DFT results

| Crystal | System | Method | Remark | Result |
|---|---|---|---|---|
| α-quartz SiO₂(101̄0) carrying 7.6 nm⁻² of vicinal silanols | Hf atom (bonded to 4 Cl, and to O of the surface) of intact adsorbed HfCl4, at a coverage of 0.76/nm² | r2SCAN ΔSCF on r2SCAN+rVV10 geometries | not checked against measurements; less sure for a transition metal in a compound | ΔEB(Hf 4f7/2) relative to Hf bound to 4 Cl in HfCl₄(g) -0.97 eV; ΔBE_initial(Hf 4f7/2) vs. Hf bonded to 4 Cl in HfCl₄(g) -0.24 eV; electronic relaxation part of the hafnium 4f7/2 XPS shift, referenced to Hf attached to 4 Cl in HfCl₄ vapour -0.73 eV |
| monoclinic HfO₂(001) after fluorination, with 7.6 F atoms/nm² in bridge sites | surface Hf atom (bonded to 4 O and 2 F, and to O of the adsorbate; 1.0 Å below the adsorbate-free surface's top heavy atom) beside intact adsorbed acetylacetone (enol), at a coverage of 0.95/nm² | PBEsol ΔSCF on r2SCAN+rVV10 geometries | its lab check passed, but had no case like this; one of several forms of this termination; the surface is metastable, as it has a lower form; less sure for a transition metal in a compound | Hf 4f7/2 chemical shift referenced to the substrate's own Hf 4f7/2 line 0.12 eV |
| distorted cubic TaN(100) without adsorbates | Hf atom (bonded to 4 I, and to N of the surface) of intact adsorbed HfI4, at a coverage of 0.65/nm² | RPBE ΔSCF on r2SCAN+rVV10 geometries | not checked against measurements; the thin slab distorts; the surface is metastable, as it has a lower form; the slab is probably too thin, so it may be 0.4 eV off; less sure for a transition metal in a compound | work-function-corrected Hf 4f7/2 binding energy shift vs. Hf with 4 bonded I neighbours in HfI₄ vapour (Φ of the adsorbate-free surface added) -4.44 eV |
| hydroxyl-covered monoclinic ZrO₂(1̄11) with a bridging OH density of 4.5 × 10¹⁴ cm⁻² | Hf atom (bonded to 4 N, and to 2 O of the surface) of intact adsorbed Hf(NEtMe)4, at a coverage of 0.75/nm² | PBEsol ΔSCF on r2SCAN+rVV10 geometries | not checked against measurements; at best metastable, as a reacted form is lower; a bond of the surface opens; less sure for a transition metal in a compound | Hf 4f7/2 binding energy minus that of Hf coordinated to 4 N in gas-phase TEMAHf 0.09 eV |
| a-InGaZnO₄ (6.9 OH/nm²) | Hf atom (in Cl2HHfO; bonded to O and 2 Cl, and to 3 O of the surface) of the adsorbed product of the step O-HfCl3* + H2O → O-HfCl2(OH)* + HCl (earlier: HfCl4 binds at O-H and loses Cl as HCl), at a coverage of 0.86/nm² | HSE06 ΔSCF on r2SCAN+rVV10 geometries | not checked against measurements; one small patch, and a learned potential made the glass; the surface is metastable, as it has a lower form; the product may have lower forms; less sure for a transition metal in a compound | ΔEB(Hf 4f7/2) relative to Hf bound to 4 Cl in HfCl₄(g) -3.14 eV |
| bare Ru(0001) surface | Hf atom (bonded to H and 8 C, and to 4 Ru of the surface) of intact adsorbed HfCp2Me2, at a coverage of 0.99/nm² | r2SCAN ΔSCF on r2SCAN+rVV10 geometries | not checked against measurements; partly dissociated, with a bond stretched by over 18%; less sure for a transition metal in a compound | core-level Hf 4f7/2 binding-energy shift (relative to Hf bonded to 12 C in gaseous HfCp2Me2, after adding the adsorbate-free surface's work function) -0.53 eV; initial-state part of the Hf 4f7/2 shift (relative to Hf bonded to 12 C in gaseous HfCp2Me2, after adding the adsorbate-free surface's work function) 2.13 eV; final-state (screening) part of the Hf 4f7/2 shift (relative to Hf bonded to 12 C in gaseous HfCp2Me2, after adding the adsorbate-free surface's work function) -2.66 eV |
| OH-terminated anatase TiO₂(001) (4.7 terminal OH nm⁻²) | Hf atom (bonded to 4 I, and to 2 O of the surface) of intact adsorbed HfI4, at a coverage of 0.78/nm² | r2SCAN ΔSCF on r2SCAN+rVV10 geometries | not checked against measurements; the real surface's full reconstruction is left out; less sure for a transition metal in a compound | ΔEB(Hf 4f7/2) relative to Hf bound to 4 I in HfI₄(g) -0.92 eV; ΔBE_initial(Hf 4f7/2) vs. Hf bonded to 4 I in HfI₄(g) 0.04 eV; electronic relaxation part of the hafnium 4f7/2 XPS shift, referenced to Hf attached to 4 I in HfI₄ vapour -0.96 eV |
| bare (010) face of beta-Ga₂O₃ | Hf atom (in Cl3Hf; bonded to 3 Cl, and to 3 O of the surface) of reacted HfCl4 (split into Cl3Hf (on Ga and O) and Cl (on Ga)), at a coverage of 0.73/nm² | r2SCAN ΔSCF on r2SCAN+rVV10 geometries | not checked against measurements; the surface is metastable, as it has a lower form; other products may be lower; less sure for a transition metal in a compound | ΔEB(Hf 4f7/2) relative to Hf bound to 4 Cl in HfCl₄(g) -2.00 eV; ΔBE_initial(Hf 4f7/2) vs. Hf bonded to 4 Cl in HfCl₄(g) -0.93 eV; electronic relaxation part of the hafnium 4f7/2 XPS shift, referenced to Hf attached to 4 Cl in HfCl₄ vapour -1.07 eV |
| hydroxylated alpha-phase Al₂O₃ (0001) with 15.3 × 10¹⁴ bridging OH groups per cm² | Hf atom (in a molecule with no bond to the surface; bonded to 4 N) of intact adsorbed Hf(NEtMe)4, at a coverage of 0.73/nm² | PBEsol ΔSCF on r2SCAN+rVV10 geometries | not checked against measurements; less sure for a transition metal in a compound | Hf 4f7/2 binding energy minus that of Hf coordinated to 4 N in gas-phase TEMAHf -0.33 eV |